{"compound": "amorphous InGaZnO4 of low density (5.53 g/cm³)", "system": "O atom (bonded to 3 In and 1 Ga; 2.73 Å from the defect) at interstitial H (charge +1; as a hydroxyl; nearest metals In at 2.6 Å, In at 2.6 Å, Zn at 2.8 Å, Ga at 3.0 Å and Ga at 3.0 Å)", "method": "r2SCAN", "remark": "such values missed their lab check; a learned potential made the glass", "quadrupole coupling C_Q of ¹⁷O [MHz]": -2.43, "field-gradient asymmetry η": 0.18}